DFT results

formula, space group, system, functional, result
Mg₂SeI₂, -, "antimony dopant on a selenium site (Sb(Se)) in a sheet, 1 out of 7", PBEsol, E_vac − E_CBM 5.11 eV
3R-YCuO₂, -, "niobium dopant on a copper site (Nb(Cu)), 14.3% Nb doping", r2SCAN, length of lattice vector a 3.516 angstrom; c-axis lattice parameter 17.10 angstrom
tetragonal Al₂BP₂As (100), I4̄m2, thickness t = 3.6 Å, mBEEF, VBM depth below vacuum 5.56 eV
Zr3W3Al2C4, P-3m1, "Hf substituting for W (6-fold site), 1 in 12", r2SCAN, "length of lattice vector a 3.154 angstrom; c-axis lattice parameter 19.29 angstrom; ⟨d_NN⟩ (dopant site, 6-fold coordination) 2.251 angstrom; relative change in volume per atom 0.833 %"
orthorhombic CoCu₆Al, Pmmm, "nickel dopant on a cobalt site (Ni(Co)), 1 out of 4", HSEsol, "near-Fermi-level density of states (DOS, window half-width ≈ 0.4 eV) 0.261 states/eV per atom; spin polarization P close to the Fermi level -3.33 %; total spin magnetic moment of the cell 2.124 μB; largest on-site spin moment 2.018 μB"
monoclinic InBiO₄, P2/c, "neutral missing oxygen atom (v(O)) (next to 2 Bi and 1 In), 24-atom supercell", HSE06, calculated widest band gap in the vicinity of the Fermi level 1.531 eV; calculated energy gap between occupied and unoccupied states 1.531 eV
cubic Y₆In₂CO, Fm3̄m, "boron dopant on an oxygen site (B(O)), 1 out of 4", HSE06, "near-Fermi-level density of states (DOS, window half-width ≈ 0.4 eV) 0.316 states/eV per atom"
trigonal Ni₂Cu₇, P3̄1m, "neutral missing copper atom (v(Cu)) (next to 10 Cu and 2 Ni), 27-atom supercell", HSE06, "near-Fermi-level density of states (DOS, window half-width ≈ 0.4 eV) 0.337 states/eV per atom"